C14 Laves phase KAg2, r2SCAN structure
functional: hybrid DFT (HSE06)
ballistic-limit conductance per cross-sectional area, current crossing the (0001) plane: 0.305 ×10¹⁵ S/m²
ballistic-limit conductance per cross-sectional area, current crossing the (10-10) plane: 0.346 ×10¹⁵ S/m²
ballistic-limit conductance per cross-sectional area, current crossing the (11-20) plane: 0.356 ×10¹⁵ S/m²
ballistic-limit conductance per cross-sectional area, current crossing the (10-11) plane: 0.384 ×10¹⁵ S/m²

ZrNi4P2 (space group P4_2/mnm, No. 136), r2SCAN structure
functional: DFT (PBEsol)
ballistic-limit conductance per cross-sectional area, current crossing the (001) plane: 0.670 ×10¹⁵ S/m²
ballistic-limit conductance per cross-sectional area, current crossing the (100) plane: 0.590 ×10¹⁵ S/m²
ballistic-limit conductance per cross-sectional area, current crossing the (110) plane: 0.601 ×10¹⁵ S/m²
ballistic-limit conductance per cross-sectional area, current crossing the (101) plane: 0.650 ×10¹⁵ S/m²
ballistic-limit conductance per cross-sectional area, current crossing the (111) plane: 0.637 ×10¹⁵ S/m²

TaNiAs (space group Pnma, No. 62), r2SCAN structure, axes b < a < c
functional: hybrid DFT (HSE06)
ballistic-limit conductance per cross-sectional area, current crossing the (001) plane: 0.134 ×10¹⁵ S/m²
ballistic-limit conductance per cross-sectional area, current crossing the (100) plane: 0.141 ×10¹⁵ S/m²
ballistic-limit conductance per cross-sectional area, current crossing the (010) plane: 0.137 ×10¹⁵ S/m²
ballistic-limit conductance per cross-sectional area, current crossing the (110) plane: 0.139 ×10¹⁵ S/m²
ballistic-limit conductance per cross-sectional area, current crossing the (101) plane: 0.143 ×10¹⁵ S/m²
ballistic-limit conductance per cross-sectional area, current crossing the (011) plane: 0.136 ×10¹⁵ S/m²

ZrCuGa (space group P6_3/mmc, No. 194)
functional: RPBE
remark: not checked against measurements; the lattice has imaginary phonons at 295 K in one or more functionals
ballistic-limit conductance per cross-sectional area, current crossing the (0001) plane: 0.755 ×10¹⁵ S/m²
ballistic-limit conductance per cross-sectional area, current crossing the (10-10) plane: 0.603 ×10¹⁵ S/m²
ballistic-limit conductance per cross-sectional area, current crossing the (11-20) plane: 0.616 ×10¹⁵ S/m²
ballistic-limit conductance per cross-sectional area, current crossing the (10-11) plane: 0.696 ×10¹⁵ S/m²
ballistic conductance per area, mean over all planes: 0.698 ×10¹⁵ S/m²